Calculations on Pt₅IrSe₁₂ [C2/m] with r²SCAN+rVV10 yield a minimum iridium–selenium bond distance d_min of 2.49 Å and a minimum platinum–selenium bond distance d_min of 2.51 Å.

With DFT-r2SCAN, we obtain for ZrNb₃Rh₆ [P2₁/m] a Zr 4d PDOS per atom integrated over occupied states of 2.9, a centroid of the occupied Zr 4d PDOS (EF = 0) of -2.92 eV, a Nb 4d PDOS per atom integrated over occupied states of 4.1, a centroid of the occupied Nb 4d PDOS (EF = 0) of -2.71 eV, a Rh 4d PDOS per atom integrated over occupied states of 8.2 and a centroid of the occupied Rh 4d PDOS (EF = 0) of -2.95 eV.

Calculations on C₁₀H₁₄O₂ [P2₁] with r²SCAN+rVV10 yield a C 2p PDOS per atom integrated over occupied states of 2.9, an occupied C 2p band center relative to the valence band maximum of -4.73 eV, a H 1s PDOS per atom integrated over occupied states of 0.7, an occupied H 1s band center relative to the valence band maximum of -5.47 eV, an O 2p PDOS per atom integrated over occupied states of 4.7 and an occupied O 2p band center relative to the valence band maximum of -4.67 eV.

With r²SCAN+rVV10, we obtain for RbAlThTe₄ [P2₁/m] a ⟨V_Bader⟩(Rb) of 30.1 Å3, a ⟨V_Bader⟩(Al) of 7.5 Å3, a ⟨V_Bader⟩(Th) of 24.6 Å3 and a ⟨V_Bader⟩(Te) of 48.0 Å3.